According to PET-MAD-S 1.6 (machine-learned potential), Ti2HfCN2 in Immm has a formation energy of -1.7 eV atom⁻¹.